Simulation summary

Calculations on AlH3 adsorbed on the Al-terminated (110) surface of γ-TiAl with optB88-vdW//rev-vdW-DF2 (remark: the same calculation in rev-vdW-DF2 missed its lab check on binding energies) yield a harmonic Gibbs free energy of adsorption at 10 Pa and 200 °C of -0.71 eV, a harmonic Gibbs free energy of adsorption at 10 Pa and 300 °C of -0.47 eV and a harmonic Gibbs free energy of adsorption at 10 Pa and 400 °C of -0.23 eV.
With optB88-vdW//rev-vdW-DF2, we obtain for SiF2(ads) on TiSi2(021) (C49 structure, Si termination, a < c < b) (remark: the same calculation in rev-vdW-DF2 missed its lab check on binding energies) a harmonic Gibbs free energy of adsorption at 10 Pa and 200 °C of -0.56 eV, a harmonic Gibbs free energy of adsorption at 10 Pa and 300 °C of -0.30 eV and a harmonic Gibbs free energy of adsorption at 10 Pa and 400 °C of -0.05 eV.
With rev-vdW-DF2, we obtain for CHCOH_ads on nickel (111) (remark: this method missed its lab check on binding energies) a harmonic Gibbs free energy of adsorption at 10 Pa and 200 °C of -1.92 eV, a harmonic Gibbs free energy of adsorption at 10 Pa and 300 °C of -1.65 eV and a harmonic Gibbs free energy of adsorption at 10 Pa and 400 °C of -1.37 eV.
Calculations on Ir(C2H4)2Cp adsorbed on Ir(211) with optB88-vdW//rev-vdW-DF2 (remark: the same calculation in rev-vdW-DF2 missed its lab check on binding energies; some starts fell apart, so it may be short-lived) yield a harmonic Gibbs free energy of adsorption at 10 Pa and 200 °C of -2.01 eV, a harmonic Gibbs free energy of adsorption at 10 Pa and 300 °C of -1.68 eV and a harmonic Gibbs free energy of adsorption at 10 Pa and 400 °C of -1.35 eV.